Simulation summary

Q: What does r2SCAN+rVV10 give for the reaction C8H18O3P* + H2 → OctPO3H2 + H* at a full inhibitor layer of octylphosphonic acid (bound by OctPO3H2 + OH* → PC8H18O3* + H2O; 0.7 per nm²) on methylated amorphous SiO2 (a model of SiOCH), with 2.8 Si-CH3 and 1.4 OH per nm² (1.45 nm² cell) (remark: one patch of a glass that a learned potential made; the slab may have a lower form)?
A: The H–Si bond length of the newly formed bond in the product is 1.47 angstrom.

Q: What does r2SCAN+rVV10 give for the reaction H2(g) + Br* → H* + HBr(g) (exchange with a surface group; the two bonds swap partners) at a surface Si atom on Br-covered Si(001)-2×1 (2.36 nm² cell)?
A: The length of the newly formed H-Si bond in the product is 1.49 angstrom.